DFT results

Task: estimate the r²SCAN result for the (210) surface of barium aluminum tantalate (Ba<sub>2</sub>AlTaO<sub>6</sub>) in Fm-3m.
Answer: γ<sub>surf</sub> 1.35 J/m2